First-principles data

[vdW-DF-cx] SnAlCu6 [Pmm2, no. 25]: formation energy = -0.08 eV/atom
[MACE-MPA-0 (machine-learned potential)] CoPtSi [F-43m, no. 216]: formation energy = -0.12 eV/atom
[PBE] SnGeSi2O8 [P3]: formation energy = -2.10 eV/atom
[r²SCAN] ordered Hf0.25Ti0.75Si [Pmma, no. 51] (remark: doubtful: it includes the strain energy of another functional's geometry): formation energy = -0.48 eV/atom
[revPBE] Cu2AgCd [P4/mmm, no. 123] (remark: doubtful: it includes the strain energy of another functional's geometry): formation energy = 0.09 eV/atom
[PBE] MoReS4 [P-6m2] (remark: doubtful: it includes the strain energy of another functional's geometry): formation energy = -0.61 eV/atom
[PBE] NiTmSi [P213, no. 198]: formation energy = -0.75 eV/atom
[PBE+D3(BJ)] ordered In0.5Al0.5P [P-6m2, no. 187] (remark: doubtful: it includes the strain energy of another functional's geometry): formation energy = -0.07 eV/atom